Calculated properties

compound; case; method; remark; result
melt-quenched amorphous InGaZnO4 (quench rate 270 K/ps); "Ga atom (bonded to 4 O; to 5 O without the defect; 2.81 Å from the defect) at interstitial H (charge -1; as a hydroxyl; nearest metals Ga at 2.5 Å, Ga at 2.6 Å, Zn at 2.6 Å, In at 2.7 Å and Ga at 2.8 Å)"; LAK on r²SCAN geometries; "such values missed their lab check; a learned potential made the glass; it may ionize in a larger cell; metals trap two of the electrons, and in HSE06 such forms are almost never as stable as charge +1; includes a lasting rearrangement of the glass"; quadrupole interaction constant C_Q of the ⁷¹Ga nucleus -15.5 MHz
methylated amorphous SiO2 (a model of SiOCH), with 2.8 Si-CH3 and 1.4 OH per nm²; reaction O-H* + EtI → O-C2H5* + HI (EtI = iodoethane), 1.45 nm² cell, gas at 10 Pa; transition-state theory on HSE06-D3(BJ)//r²SCAN+rVV10; "r2SCAN+rVV10 missed its lab check on sticking probabilities; one patch of a glass that a learned potential made; the slab may have a lower form"; "common logarithm of the net per-site reaction rate in s⁻¹ at 150 °C, competition from other reactions ignored -19.3; common logarithm of the net per-site reaction rate in s⁻¹ at 250 °C, competition from other reactions ignored -15.5; common logarithm of the net per-site reaction rate in s⁻¹ at 350 °C, competition from other reactions ignored -12.9; common logarithm of the net per-site reaction rate in s⁻¹ at 450 °C, competition from other reactions ignored -11.0"
bare Ru(0001); ordered monolayer of the phosphonic acid C11H25O3P (R-PO(OH)2 → RPO3H* + ½ H2, R = undecyl), 4.54 molecules per nm², 2 per cell; rev-vdW-DF2; "this kind of calculation missed its lab check; such tilts were far too large"; average angle between the molecular tails and the surface normal 39.5 degrees